DFT results

AgKTe (P4/nmm) by r2SCAN+D4 -> calculated smallest direct gap 1.327 eV
marcasite-type RuTe2 by PBEsol -> calculated smallest direct gap 1.046 eV
SnSSe (Cm) by HSE06 -> calculated smallest direct gap 1.531 eV
half-Heusler TiPtGe (F-43m), (110) surface, 10.5 Å film by PBE (remark: doubtful: the gap is so narrow that the bands may be crossed or inverted) -> calculated smallest direct gap 0.147 eV
hexagonal ZnS(10-10) slab, 9.8 Å film by PBEsol -> calculated smallest direct gap 2.282 eV [experiment: bulk ZnS (2H, P63mc): band gap = 3.91 eV (2 K, gap at Gamma)]
Hg2CdS3 (P3m1) by HSE06 -> calculated smallest direct gap 0.614 eV
zinc-blende Si0.5Ge0.5(110) slab (F-43m), 6.0 Å film, hydrogen-capped by HSE06 -> calculated smallest direct gap 2.290 eV
MoSeTe (P63mc), two-dimensional crystal, 1 layer by LDA -> calculated smallest direct gap 1.336 eV
FeAsS(010) slab (P21/c), 5.6 Å film by LDA (remark: doubtful) -> calculated smallest direct gap 0.358 eV [experiment: bulk FeAsS (P21/c): band gap = 0.78 eV]
ordered Sn0.5Ge0.5S0.5Se0.5 (Pm), two-dimensional crystal, 2 layers by LDA -> calculated smallest direct gap 1.038 eV
K2PtCl6-type TiRb2Cl6 by LDA -> calculated smallest direct gap 2.029 eV
ordered Sn0.5Ge0.5Sb2Te4 (C2/m), two-dimensional crystal, 2 layers by HSE06@PBE -> calculated smallest direct gap 0.585 eV